Compound & Symmetry & Functional & Result \\
\hline
CaZnSi & C2/m & WC & V/N 19.0 Å³/atom \\
Ba2H2BrI & P4mm & r2SCAN meta-GGA & ΔH_f -1.62 eV/atom \\